Relaxed structures from a DFT study of these cases:
- the reaction Pd(PEt3)* + PEt3(g) → Pd(PEt3)2* at a top Pd atom (originally bonded to 4 Cl) on α-PdCl2(110)
- the reaction Pd(PEt3)2* + 2 Cl* → Pd vacancy + PdCl2(PEt3)2(g) at a top Pd atom (originally bonded to 4 Cl) on α-PdCl2(110)
- the reaction Pd* + 2 Cl* → Pd vacancy + PdCl2(g) at a top Pd atom (originally bonded to 4 Cl) on α-PdCl2(110)
- the reaction Pd* + 2 Cl* + 2 PEt3(g) → Pd vacancy + PdCl2(PEt3)2(g) at a top Pd atom (originally bonded to 4 Cl) on α-PdCl2(110)
- the vacancy left by removing a top Pd atom (originally bonded to 4 Cl) and 2 Cl on α-PdCl2(110)
- the etch reaction PdCl2(s) + 2 PEt3(g) → PdCl2(PEt3)2(g) of bulk PdCl2 (Pnnm)
- a top Pd atom (originally bonded to 4 Cl) carrying 1 PEt3 on α-PdCl2(110)
- a top Pd atom (originally bonded to 4 Cl) carrying 2 PEt3 on α-PdCl2(110)

They can include metastable forms and reference structures, such as a clean host or a free molecule. Learned potentials proposed many of the starting structures, and made any amorphous part.

A slab (C12Cl48H30P2Pd24), relaxed in r2SCAN+rVV10 with the first 20 atoms held:
116
Lattice="13.2985 0 0 6.4494 11.6299 0 0 0 30" pbc="T T F"
Cl 9.604 1.729 6
Cl 7.892 4.637 6
Cl 6.179 7.544 6
Cl 17.766 10.452 6
Cl 6.134 1.641 6.928
Cl 4.422 4.548 6.93
Cl 16.008 7.456 6.928
Cl 14.296 10.364 6.93
Pd 11.44 0.853 7.105
Pd 3.921 2.296 7.088
Pd 9.727 3.76 7.105
Pd 15.507 5.203 7.088
Pd 8.015 6.668 7.105
Pd 13.795 8.111 7.088
Pd 6.303 9.575 7.104
Pd 12.083 11.018 7.088
Cl 3.413 0.039 7.16
Cl 1.701 2.946 7.162
Cl 13.287 5.854 7.16
Cl 11.575 8.761 7.162
Cl 0.034 0.008 8.131
Cl 9.89 5.816 8.149
Cl 11.585 2.894 8.174
Cl 8.157 8.709 8.182
Cl 16.781 9.878 9.407
Cl 6.878 4.045 9.454
Cl 8.506 1.094 9.556
Cl 5.065 6.909 9.564
Cl 14.944 6.839 10.404
Cl 5.092 1.016 10.49
Cl 3.376 3.927 10.492
Cl 13.248 9.728 10.458
Pd 10.414 0.259 10.564
Pd 2.876 1.673 10.629
Pd 8.68 3.151 10.606
Pd 14.453 4.579 10.562
Cl 12.227 5.218 10.633
Pd 6.958 6.06 10.598
Pd 12.728 7.475 10.561
Pd 5.271 8.98 10.574
Pd 11.036 10.391 10.62
Cl 13.962 2.331 10.727
Cl 10.518 8.14 10.754
Cl 8.83 11.049 10.776
Cl 18.779 11.062 11.574
Cl 8.828 5.212 11.651
Cl 10.48 2.24 11.757
Cl 7.035 8.065 11.767
Cl 15.782 9.244 12.73
Cl 5.88 3.398 12.797
Cl 7.416 0.372 12.991
Cl 3.899 6.209 13.015
Cl 13.649 5.621 13.804
Pd 17.471 8.282 13.973
Cl 12.263 8.827 14.036
Pd 15.761 11.177 13.992
Pd 7.503 2.407 14.09
Pd 5.728 5.3 14.108
Pd 11.552 6.561 14.073
Cl 13.451 2.212 14.237
Pd 10.107 9.713 14.199
Cl 4.356 0.286 14.301
Pd 2.237 1.241 14.343
Cl 10.747 4.464 14.344
Cl 9.427 7.5 14.341
Cl 7.958 10.613 14.284
Cl 3.111 3.308 14.732
Cl 17.735 10.382 14.94
Cl 7.494 4.395 15.288
H 14.432 7.534 15.286
Cl 9.129 1.385 15.404
Cl 5.687 7.24 15.397
Pd 13.634 4.136 15.748
H 15.888 6.776 15.869
C 14.962 7.259 16.197
H 11.562 1.498 16.327
H 13.089 0.681 16.406
H 15.824 9.204 16.457
H 12.253 7.595 16.7
C 12.367 1.228 17.014
H 10.607 4.164 17.039
P 13.954 5.978 17.026
C 15.233 8.498 17.043
H 2.783 1.952 17.116
H 11.568 6.118 17.308
H 14.307 9.007 17.317
H 1.858 0.494 17.456
P 13.163 2.795 17.51
C 12.38 6.828 17.472
H 3.023 4.379 17.577
H 17.833 11.102 17.744
H 3.626 6.009 17.821
C 2.285 1.391 17.908
H 10.066 2.733 17.891
C 10.555 3.698 18.025
H 15.798 8.279 17.952
C 11.854 0.364 18.162
C 3.022 5.222 18.274
H 3.043 1.071 18.626
C 14.525 2.237 18.607
C 14.903 5.711 18.57
C 11.937 3.538 18.657
H 9.914 4.31 18.663
H 12.66 0.03 18.818
H 11.107 0.876 18.77
C 12.282 7.444 18.866
H 12.324 4.506 18.98
H 11.316 7.941 18.97
H 13.058 8.187 19.046
H 14.984 3.112 19.066
H 14.923 6.658 19.116
H 3.52 4.91 19.194
H 14.361 5.008 19.203
H 14.043 1.677 19.415
H 11.893 2.908 19.552
H 12.352 6.691 19.654

A slab (C12Cl48H30P2Pd24), relaxed in r2SCAN+rVV10 with the first 20 atoms held:
116
Lattice="13.2985 0 0 6.4494 11.6299 0 0 0 30" pbc="T T F"
Cl 9.604 1.729 6
Cl 7.892 4.637 6
Cl 6.179 7.544 6
Cl 17.766 10.452 6
Cl 6.134 1.641 6.928
Cl 4.422 4.548 6.93
Cl 16.008 7.456 6.928
Cl 14.296 10.364 6.93
Pd 11.44 0.853 7.105
Pd 3.921 2.296 7.088
Pd 9.727 3.76 7.105
Pd 15.507 5.203 7.088
Pd 8.015 6.668 7.105
Pd 13.795 8.111 7.088
Pd 6.303 9.575 7.104
Pd 12.083 11.018 7.088
Cl 3.413 0.039 7.16
Cl 1.701 2.946 7.162
Cl 13.287 5.854 7.16
Cl 11.575 8.761 7.162
Cl 8.181 8.721 8.149
Cl 11.596 2.898 8.162
Cl 9.885 5.813 8.156
Cl 6.446 11.619 8.179
Cl 8.544 1.112 9.498
Cl 6.833 4.01 9.485
Cl 5.122 6.957 9.452
Cl 16.667 9.806 9.544
Cl 5.102 1.019 10.379
Cl 14.98 6.835 10.358
Cl 3.407 3.932 10.539
Pd 6.978 6.071 10.533
Cl 13.269 9.749 10.53
Pd 10.377 0.232 10.602
Pd 2.892 1.678 10.605
Pd 8.689 3.156 10.576
Pd 14.481 4.588 10.605
Cl 12.265 5.234 10.595
Pd 12.77 7.487 10.593
Pd 5.253 8.969 10.585
Pd 11.05 10.395 10.594
Cl 8.829 11.053 10.669
Cl 13.986 2.338 10.848
Cl 10.558 8.146 10.805
Cl 8.797 5.207 11.648
Cl 7.142 8.115 11.619
Cl 10.536 2.271 11.67
Cl 18.652 10.986 11.737
Cl 5.853 3.342 12.92
Cl 4.159 6.281 12.86
Cl 7.523 0.425 12.954
Cl 15.603 9.091 13.041
Cl 4.17 0.315 13.836
Cl 13.866 6.077 13.82
Cl 11.036 4.59 13.891
Pd 7.66 2.456 14.04
Pd 5.991 5.399 13.966
Pd 11.706 6.744 14.02
Pd 17.515 8.27 14.027
Pd 1.989 1.056 14.096
Cl 2.588 3.282 14.085
Pd 10.063 9.709 14.126
Pd 15.755 11.134 14.089
Cl 12.267 9.028 14.185
Cl 7.849 10.447 14.215
Cl 9.508 7.493 14.396
Cl 13.16 1.853 14.523
Cl 6.094 7.423 15.102
Cl 9.412 1.513 15.239
Cl 7.718 4.465 15.21
Cl 17.506 10.207 15.308
H 16.006 6.111 15.364
H 4.596 4.199 15.693
Pd 14.44 3.287 16.01
H 11.136 3.463 16.066
H 3.92 1.814 16.23
H 5.635 2.133 16.438
C 16.061 6.198 16.452
H 15.027 8.079 16.454
H 12.101 0.879 16.746
C 4.4 3.869 16.719
H 12.001 5.703 16.742
H 3.753 6.594 16.703
H 13.97 6.705 16.703
C 4.641 2.37 16.827
H 10.266 5.579 16.909
C 14.95 7.111 16.953
C 11.28 3.698 17.123
P 2.723 4.495 17.097
H 1.226 0.456 17.209
C 11.21 5.208 17.309
H 5.086 4.439 17.359
P 12.864 2.95 17.603
C 12.536 1.157 17.708
H 10.493 3.18 17.682
H 4.586 2.007 17.853
C 0.477 0.316 17.991
H 15.011 7.279 18.031
H 6.665 10.887 18.009
H 11.281 5.508 18.357
H 11.762 1.007 18.466
C 2.785 4.746 18.912
H 0.931 0.568 18.952
H 3.484 5.58 19.044
H 15.114 5.107 19.248
C 13.075 3.492 19.342
H 13.185 4.578 19.307
H 2.748 2.62 19.426
H 4.322 3.378 19.596
H 14.011 3.087 19.723
C 3.253 3.541 19.725
H 10.966 3.504 19.904
C 11.919 3.122 20.27
H 11.828 2.042 20.392
H 3.067 3.701 20.788
H 12.09 3.55 21.259

A slab (C12Cl48H30P2Pd24), relaxed in r2SCAN+rVV10 with the first 20 atoms held:
116
Lattice="13.2985 0 0 6.4494 11.6299 0 0 0 30" pbc="T T F"
Cl 9.604 1.729 6
Cl 7.892 4.637 6
Cl 6.179 7.544 6
Cl 17.766 10.452 6
Cl 6.134 1.641 6.928
Cl 4.422 4.548 6.93
Cl 16.008 7.456 6.928
Cl 14.296 10.364 6.93
Pd 11.44 0.853 7.105
Pd 3.921 2.296 7.088
Pd 9.727 3.76 7.105
Pd 15.507 5.203 7.088
Pd 8.015 6.668 7.105
Pd 13.795 8.111 7.088
Pd 6.303 9.575 7.104
Pd 12.083 11.018 7.088
Cl 3.413 0.039 7.16
Cl 1.701 2.946 7.162
Cl 13.287 5.854 7.16
Cl 11.575 8.761 7.162
Cl 0.03 0.008 8.134
Cl 9.891 5.816 8.148
Cl 11.58 2.891 8.183
Cl 8.151 8.706 8.187
Cl 6.914 4.045 9.446
Cl 16.809 9.879 9.413
Cl 8.518 1.082 9.574
Cl 5.076 6.891 9.59
Cl 5.067 1.024 10.428
Cl 14.922 6.847 10.4
Cl 13.226 9.734 10.435
Cl 3.355 3.935 10.497
Pd 12.706 7.482 10.549
Pd 10.422 0.247 10.592
Pd 2.854 1.68 10.629
Pd 8.691 3.136 10.627
Pd 14.434 4.589 10.583
Pd 6.969 6.041 10.624
Pd 5.277 8.963 10.603
Pd 11.012 10.398 10.58
Cl 12.208 5.226 10.656
Cl 10.492 8.147 10.731
Cl 8.804 11.052 10.728
Cl 13.945 2.344 10.795
Cl 18.78 11.045 11.608
Cl 8.851 5.193 11.676
Cl 10.46 2.215 11.816
Cl 7.015 8.026 11.817
Cl 5.858 3.444 12.739
Cl 15.774 9.284 12.71
Cl 7.351 0.363 12.971
Cl 3.799 6.228 13.029
Cl 13.486 5.352 13.893
Cl 4.256 0.112 14.01
Pd 17.39 8.288 14.014
Cl 12.173 8.608 13.962
Pd 15.67 11.175 14.026
Pd 7.389 2.389 14.095
Pd 5.614 5.29 14.122
Pd 10.025 9.528 14.121
Pd 2.138 1.049 14.174
Pd 11.431 6.356 14.204
Cl 7.878 10.416 14.206
Cl 13.328 1.965 14.344
Cl 2.989 3.141 14.439
Cl 9.33 7.347 14.456
Cl 10.631 4.306 14.745
Cl 17.637 10.387 15.013
Cl 7.36 4.368 15.304
H 14.371 7.24 15.26
Cl 8.906 1.322 15.491
Cl 5.514 7.18 15.487
Pd 13.638 3.896 15.848
H 15.851 6.545 15.861
H 11.607 1.398 16.214
C 14.921 7.027 16.176
H 15.706 9.017 16.288
H 1.011 0.439 16.454
H 12.181 7.298 16.677
H 3.01 1.917 16.915
C 15.181 8.32 16.942
P 13.949 5.769 17.086
H 14.25 8.803 17.241
C 11.658 1.701 17.26
H 10.977 2.552 17.346
C 1.157 0.908 17.429
H 11.566 5.853 17.416
P 13.345 2.359 17.496
C 12.356 6.602 17.505
H 3.217 0.298 17.569
C 2.633 1.216 17.661
H 3.61 5.684 17.775
H 15.807 8.175 17.824
H 10.219 0.261 17.935
H 2.925 4.071 17.871
H 18.319 11.3 18.017
H 0.784 0.207 18.182
C 11.244 0.55 18.172
C 2.993 5.028 18.391
C 14.911 5.631 18.635
H 2.813 1.629 18.656
C 12.277 7.329 18.846
H 13.015 8.127 18.926
H 14.996 6.642 19.041
H 11.289 7.78 18.952
H 11.278 0.816 19.23
H 12.134 4.516 19.157
C 13.379 2.733 19.293
H 3.518 4.873 19.335
H 14.34 5.062 19.364
H 14.359 3.145 19.537
H 11.287 3.095 19.73
H 12.423 6.654 19.691
H 13.333 1.76 19.791
C 12.239 3.623 19.773
H 12.398 3.942 20.805

A slab (C12Cl48H30P2Pd24), relaxed in r2SCAN+rVV10 with the first 20 atoms held:
116
Lattice="13.2985 0 0 6.4494 11.6299 0 0 0 30" pbc="T T F"
Cl 9.604 1.729 6
Cl 7.892 4.637 6
Cl 6.179 7.544 6
Cl 17.766 10.452 6
Cl 6.134 1.641 6.928
Cl 4.422 4.548 6.93
Cl 16.008 7.456 6.928
Cl 14.296 10.364 6.93
Pd 11.44 0.853 7.105
Pd 3.921 2.296 7.088
Pd 9.727 3.76 7.105
Pd 15.507 5.203 7.088
Pd 8.015 6.668 7.105
Pd 13.795 8.111 7.088
Pd 6.303 9.575 7.104
Pd 12.083 11.018 7.088
Cl 3.413 0.039 7.16
Cl 1.701 2.946 7.162
Cl 13.287 5.854 7.16
Cl 11.575 8.761 7.162
Cl 9.903 5.823 8.131
Cl 11.59 2.897 8.168
Cl 8.169 8.715 8.165
Cl 6.455 11.623 8.166
Cl 6.877 4.027 9.429
Cl 8.515 1.085 9.54
Cl 5.081 6.917 9.516
Cl 16.697 9.819 9.511
Cl 5.106 1.035 10.423
Cl 14.99 6.855 10.4
Cl 3.413 3.938 10.493
Pd 6.99 6.065 10.527
Cl 13.275 9.764 10.53
Pd 10.384 0.229 10.601
Pd 2.89 1.687 10.587
Pd 8.707 3.157 10.554
Pd 14.49 4.602 10.574
Cl 12.281 5.251 10.598
Pd 12.777 7.503 10.596
Pd 5.251 8.956 10.594
Pd 11.056 10.41 10.607
Cl 8.834 11.06 10.699
Cl 13.979 2.35 10.764
Cl 10.562 8.161 10.776
Cl 8.878 5.236 11.553
Cl 10.52 2.26 11.693
Cl 7.104 8.08 11.671
Cl 18.7 11.002 11.682
Cl 5.891 3.418 12.82
Cl 7.43 0.423 13.033
Cl 4.032 6.239 12.991
Cl 15.644 9.168 12.974
Cl 11.197 4.648 13.826
Cl 4.121 0.377 13.949
Cl 2.408 3.253 13.929
Pd 5.979 5.435 13.945
Pd 1.894 1.012 14.04
Pd 7.675 2.516 13.971
Cl 13.983 6.226 14.033
Pd 11.793 6.821 14.019
Pd 17.479 8.283 14.05
Pd 10.072 9.741 14.129
Pd 15.744 11.186 14.075
Cl 12.29 9.112 14.215
Cl 7.835 10.391 14.235
Cl 9.553 7.51 14.267
Cl 13.032 1.746 14.421
Cl 7.91 4.616 14.928
Cl 6.008 7.399 15.187
Cl 17.57 10.291 15.206
Cl 9.344 1.55 15.265
H 4.487 3.376 15.456
H 16.332 5.831 15.583
Pd 14.366 3.126 15.925
H 11.117 3.587 16.005
H 4.149 2.057 16.537
C 4.354 3.131 16.512
H 11.788 0.954 16.647
H 12.23 5.72 16.644
C 16.372 5.752 16.674
H 6.459 2.946 16.859
H 10.495 5.795 16.851
P 2.826 3.991 17.049
H 4.091 6.015 16.981
H 14.337 6.431 16.958
H 15.537 7.709 16.979
H 0.84 0.214 17.144
C 11.296 3.812 17.058
H 5.849 4.542 17.242
C 11.401 5.321 17.232
C 5.614 3.478 17.299
C 15.341 6.684 17.299
P 12.787 2.892 17.541
C 12.243 1.151 17.62
H 10.461 3.391 17.629
H 6.097 10.757 17.844
C 13.348 0.14 17.894
H 5.553 3.191 18.349
H 11.53 5.62 18.275
H 11.442 1.089 18.363
H 15.373 6.658 18.391
H 0.492 0.276 18.884
H 2.258 1.785 18.884
C 2.941 3.854 18.867
H 3.988 1.96 19.083
H 3.836 4.414 19.153
C 3.029 2.406 19.344
C 13.032 3.401 19.289
H 13.335 4.45 19.261
H 15.395 4.375 19.313
H 13.865 2.834 19.702
H 10.952 3.814 19.805
C 11.799 3.238 20.176
H 11.493 2.196 20.258
H 2.918 2.344 20.428
H 12.025 3.593 21.183

A molecule (C12Cl2H30P2Pd), relaxed in r2SCAN+rVV10:
47
C12Cl2H30P2Pd
Pd 0.102 0.002 -0.121
Cl 1.346 1.705 0.831
Cl -1.03 -1.7 -1.208
P 1.37 -1.66 0.861
C 2.603 -1.15 2.113
C 1.999 -0.7 3.439
C 0.393 -2.999 1.644
C -0.861 -2.518 2.37
C 2.366 -2.536 -0.396
C 3.345 -1.617 -1.119
H 3.291 -1.99 2.259
H 3.165 -0.328 1.666
H 1.511 -1.526 3.959
H 2.779 -0.31 4.094
H 1.269 0.095 3.279
H 0.111 -3.671 0.831
H 1.062 -3.551 2.313
H -0.631 -1.8 3.157
H -1.537 -2.039 1.662
H -1.382 -3.362 2.825
H 2.885 -3.368 0.091
H 1.642 -2.957 -1.098
H 4.095 -1.208 -0.44
H 2.819 -0.777 -1.575
H 3.87 -2.16 -1.906
P -1.113 1.664 -1.165
C -2.555 1.151 -2.167
C -3.746 0.668 -1.346
C -0.066 2.578 -2.352
C 0.477 1.689 -3.466
C -1.731 2.973 -0.041
C -2.216 2.46 1.312
H -2.833 2 -2.802
H -2.203 0.346 -2.814
H -4.185 1.477 -0.76
H -3.449 -0.135 -0.671
H -4.523 0.279 -2.006
H -0.647 3.414 -2.756
H 0.751 2.993 -1.758
H 1.152 2.253 -4.112
H -0.322 1.287 -4.09
H 1.029 0.844 -3.05
H -2.515 3.525 -0.57
H -0.89 3.655 0.106
H -2.586 3.287 1.921
H -1.393 1.984 1.845
H -3.02 1.731 1.211

A molecule (C12Cl2H30P2Pd), relaxed in r2SCAN+rVV10:
47
C12Cl2H30P2Pd
Pd 0.122 0.201 0.085
Cl -0.035 0.192 2.392
Cl 0.266 0.212 -2.228
P 1.972 -1.164 0.332
C 2.903 -1.594 -1.182
C 3.723 -0.429 -1.729
C 3.227 -0.536 1.504
C 4.413 -1.46 1.763
C 1.44 -2.775 1.015
C 0.288 -3.385 0.221
H 2.161 -1.903 -1.92
H 3.537 -2.458 -0.961
H 4.181 -0.704 -2.68
H 3.086 0.438 -1.904
H 4.523 -0.143 -1.045
H 3.559 0.429 1.111
H 2.678 -0.317 2.422
H 4.096 -2.403 2.208
H 5.112 -0.989 2.456
H 4.961 -1.688 0.847
H 2.299 -3.452 1.044
H 1.13 -2.576 2.044
H -0.578 -2.721 0.236
H 0.559 -3.552 -0.823
H -0.007 -4.344 0.648
P -1.751 1.529 -0.172
C -2.974 0.855 -1.362
C -3.136 -0.661 -1.29
C -1.269 3.155 -0.862
C -2.406 4.071 -1.306
C -2.703 1.946 1.334
C -3.509 0.787 1.911
H -3.927 1.369 -1.199
H -2.611 1.136 -2.354
H -3.897 -0.994 -1.998
H -3.431 -0.996 -0.295
H -2.194 -1.146 -1.545
H -0.605 2.922 -1.698
H -0.652 3.635 -0.097
H -3.003 3.613 -2.096
H -2.003 5.005 -1.7
H -3.075 4.326 -0.483
H -3.359 2.789 1.097
H -1.965 2.288 2.063
H -4.317 0.49 1.24
H -3.959 1.081 2.86
H -2.87 -0.075 2.098
